Simulation summary

Compound, Symmetry, Case, Functional, Result, observed
BeTe, F-43m, +1.2% biaxial strain in the (110) plane, DFT (PBEsol), density ρ 5.048 g/cm3; average nearest-neighbour interatomic distance 2.437 Å; shortest Te nearest-neighbour distance 2.437 Å; maximum first-shell bond length around tellurium 2.451 Å; lattice strain perpendicular to the (110) planes -0.573 %, "unstrained BeTe (zincblende, F-43m): density = 5.09 g/cm³ (calculated density)"
cubic AgLa, "Pm-3m, #221", -, DFT (PBEsol), density ρ 7.754 g/cm3; average nearest-neighbour interatomic distance 3.250 Å; a-axis lattice constant 3.753 Å; mean distance d_avg of the 8 nearest atoms from the La site 3.250 Å, "a = 3.814 Å (CsCl type, polycrystal, 298 K, X-ray diffraction)"